| crystal | space group | theory | energy of formation [eV per atom] |
|---|---|---|---|
| monoclinic Sr2SnGe3P6O24 | Cc | r²SCANh | -2.41 |
| cubic In2PdNa | Fm-3m | DFT (r2SCAN) | -0.33 |
| chalcopyrite SnBeAs2 | - | DFT (r2SCAN) | -0.25 |
| NiTi2O5 | Cmcm | r²SCAN+U | -2.75 |
| orthorhombic AgErSe2 | P212121 | DFT (r2SCAN) | -1.42 |
| α-Be17Ti2 | - | DFT (r2SCAN) | -0.21 |
| monoclinic In2La4KN3 | P21/m | DFT (r2SCAN) | -1.01 |
| orthorhombic ZnMnGe | Amm2 | DFT (r2SCAN) | 0.00 |
| ZnSc3GaAl2O10 | P21/c | DFT (r2SCAN) | -3.17 |
| tetragonal Ga5SbAs4 | I-4 | r²SCAN+rVV10 | -0.38 |
| rhombohedral Pt6La4CaNaAs6 | R-3 | DFT (r2SCAN) | -1.26 |
| orthorhombic RhTiAs | Pnma | DFT (r2SCAN) | -0.97 |